Simulation summary

rhombohedral Cd3GeI8 (space group R-3m), -0.5% biaxial strain in the (0001) plane; r2SCAN+rVV10 (remark: without LO-TO splitting); highest zone-center phonon 154 cm-1